SCC-DFTB (tight binding) run on hcp Ag, +2% uniaxial deformation along [1-100] finished: DOS near EF (about ±0.2 eV) = 0.354 states/eV per atom, mean magnitude of the group velocity on the Fermi surface = 11.10 10⁵ m/s, strain energy per atom = 1.342 meV/atom, σ_uniaxial (tensile > 0) = 0.977 GPa